Simulation summary

With evGW0@r2SCAN, we obtain for Rb2LiInF6 (Fm-3m) a calculated max. energy gap near E<sub>F</sub> of 10.13 eV and a calculated energy gap between occupied and unoccupied states of 10.13 eV.

Calculations on P incorporated on the S sublattice (next to 1 Mg and 3 Zn) in MgZn<sub>2</sub>S<sub>3</sub> (Pmn2<sub>1</sub>, no. 31) (1 of 12 replaced) with DFT (PBEsol) (remark: doubtful: the moment doesn't fit the electron count, so bands are partly filled on this k-mesh) yield a calculated max. energy gap near E<sub>F</sub> of 1.848 eV and a calculated energy gap between occupied and unoccupied states of 0.000 eV.

Calculations on a neutral Al-on-B antisite defect (site 2 of 2) in AlB<sub>4</sub>N<sub>5</sub> (Imm2, no. 44) (50-atom host supercell) with DFT (PBEsol) (remark: doubtful: the cell isn't fully relaxed) yield a calculated max. energy gap near E<sub>F</sub> of 3.097 eV and a calculated energy gap between occupied and unoccupied states of 3.097 eV.

Calculations on ilmenite-type ZnGeO<sub>3</sub> with GW (G0W0 from HSE06) yield a calculated max. energy gap near E<sub>F</sub> of 5.246 eV and a calculated energy gap between occupied and unoccupied states of 5.246 eV.

With DFT (PBEsol), we obtain for a neutral Te-on-Sb antisite in Na2ScSbTe4 (P2/m) (32-atom cell) a calculated max. energy gap near E<sub>F</sub> of 0.674 eV and a calculated energy gap between occupied and unoccupied states of 0.000 eV.

With MS-PBEl, we obtain for Ga incorporated on the Sn sublattice in CaMn<sub>2</sub>SnO<sub>6</sub> (R3, no. 146) (1 of 4 replaced) a calculated max. energy gap near E<sub>F</sub> of 0.746 eV and a calculated energy gap between occupied and unoccupied states of 0.000 eV.

Calculations on P incorporated on the O sublattice (4-fold site) in MgCuVO<sub>4</sub> (Cmcm, no. 63) (1 of 16 replaced) with HSE06 hybrid DFT yield a calculated max. energy gap near E<sub>F</sub> of 1.120 eV, a calculated energy gap between occupied and unoccupied states of 1.120 eV, a total spin magnetic moment of the cell of 1 μB and a maximum local spin moment of 0.273 μB.

With r2SCAN meta-GGA, we obtain for Si substituting for Al in Sc2VAlO6 (R3) (1 in 4) a calculated max. energy gap near E<sub>F</sub> of 1.012 eV and a calculated energy gap between occupied and unoccupied states of 0.000 eV.

In experiments on ZnSe (P63mc), the band gap is 2.83 eV (wurtzite, 300 K). Calculations on wurtzite ZnSe (P6<sub>3</sub>mc, no. 186) with DD-PBE0 yield a calculated max. energy gap near E<sub>F</sub> of 2.449 eV and a calculated energy gap between occupied and unoccupied states of 2.449 eV.

Calculations on InAlAsSb (Pmn21) with DFT (PBEsol) yield a calculated max. energy gap near E<sub>F</sub> of 0.338 eV and a calculated energy gap between occupied and unoccupied states of 0.338 eV.

Measurements on undoped Mg0.5Zn0.5Ga2O4 (alloy, spinel, Fd-3m) find an optical gap of 4.75 eV (single crystal, 298 K, direct, from α² extrapolation, optical absorption). Calculations on a neutral Ga vacancy (6-fold site) in ordered Mg<sub>0.5</sub>Zn<sub>0.5</sub>Ga<sub>2</sub>O<sub>4</sub> (C2/m, no. 12) (28-atom host supercell) with HISS yield a calculated max. energy gap near E<sub>F</sub> of 2.000 eV, a calculated energy gap between occupied and unoccupied states of 0.000 eV, a total spin magnetic moment of the cell of 3 μB and a maximum local spin moment of 0.749 μB.

Calculations on Hf<sub>4</sub>SnS<sub>3</sub>Se<sub>7</sub> (P3m1, no. 156) with rVV10 yield a calculated max. energy gap near E<sub>F</sub> of 0.220 eV and a calculated energy gap between occupied and unoccupied states of 0.220 eV.